Computed values

## InPd5Se2 [I4/mmm]
r²SCAN+rVV10 results
bulk modulus B: 60 GPa

## RhCa4P [P4/mmm]
DFT-r2SCAN results
remark: metallic, and in good metals electrons carry most of the heat
B/G ratio: 3.63
vl: 4.41 km/s
shear-wave speed cs: 1.98 km/s
average acoustic velocity: 2.23 km/s
θD: 221 K
κL,min: 0.51 W/(m K)

## Os2Na2O7 [Imma]
DFT-r2SCAN results
ΔEf: -1.40 eV per atom

## GaAuCu [Ama2]
DFT-r2SCAN results
modulus of rigidity: 22.1 GPa
modulus of elasticity: 62.6 GPa
Poisson ratio (ν): 0.42
mass density: 12.4 g/cm^3
incompressibility K: 121 GPa
universal anisotropy index (5G_V/GR + KV/KR − 6): 0.91